Calculated properties

DFT (PBE) gives the rock salt titanium(IV) carbide (110) surface [Fm-3m] (t_film = 15.3 Å) a mean distance to the nearest neighbour of 2.124 Å, a distance between the film's outermost nuclei of 13.77 Å and a shortest distance between two atoms of 2.033 Å.

rev-vdW-DF2 predicts that a 2D sheet of iron(III) oxychloride (FeOCl) [Pmmn] (1L) has a mean distance to the nearest neighbour of 2.049 Å, a height between the outermost atoms of 5.157 Å, a lattice constant a of 3.251 Å and a lattice constant b of 3.731 Å.

DFT (PBEsol) predicts that a slab model of the (110) surface of magnesium monoxide (MgO) (thickness ~12 Å, Zn replacing the outermost Mg atoms) has a mean distance to the nearest neighbour of 2.061 Å, a height between the outermost atoms of 10.32 Å and a distance from a replaced site to the nearest atom of the rest of the film of 2.053 Å.

r2SCAN meta-GGA gives the HfNi3 (0001) surface [R-3m] (t_film = 6.3 Å) a mean distance to the nearest neighbour of 2.559 Å, a distance between the film's outermost nuclei of 4.245 Å and a shortest distance between two atoms of 2.549 Å.

r2SCAN meta-GGA predicts that the KAuS (100) surface [Cmcm] (t_film = 12.5 Å) has a mean distance to the nearest neighbour of 2.608 Å, a distance between the film's outermost nuclei of 9.638 Å and a shortest distance between two atoms of 2.318 Å.

DFT-LDA gives the In2GaAl3As6 (100) surface [C2/m] (t_film = 13.6 Å) a mean distance to the nearest neighbour of 2.572 Å, a distance between the film's outermost nuclei of 11.88 Å and a shortest distance between two atoms of 2.419 Å.

DFT (PBEsol) gives the (11-20) surface of Ge2SiC [P3m1] (5.2 Å film) a mean distance to the nearest neighbour of 2.071 Å, a distance between the film's outermost nuclei of 4.822 Å and a shortest distance between two atoms of 1.625 Å.

DFT (PBEsol) gives the (11-20) face of zinc germanium dinitride (ZnGeN2) [P3m1] (t_film = 9.5 Å) a mean distance to the nearest neighbour of 1.850 Å, a distance between the film's outermost nuclei of 8.412 Å and a shortest distance between two atoms of 1.738 Å.